KUVCl6 in P-31c was studied in r2SCAN+U+rVV10, where its saturation magnetic polarisation Js equals 0.26 T.
Mg₄Pd₁₅Te in P4/mmm was studied in r2SCAN, where its imaginary part of the dielectric constant due to interband transitions at 0.5 eV equals 117, its imaginary part of the dielectric constant due to interband transitions at 0.75 eV equals 56, its imaginary part of the dielectric constant due to interband transitions at 1 eV equals 38, its imaginary part of the dielectric constant due to interband transitions at 1.25 eV equals 27, its imaginary part of the dielectric constant due to interband transitions at 1.5 eV equals 25 and its imaginary part of the dielectric constant due to interband transitions at 2 eV equals 20.